Simulation summary

At the LDA level, the (110) surface of alpha-CsCl (Pm-3m) (5.6 Å film) shows a surface formation energy of 0.2 J/m^2.